First-principles data

formula	space group	functional	mean distance from the Sr site to its 9 nearest neighbours [Å]
SrSO3	P21/m, No. 11	r²SCAN	2.701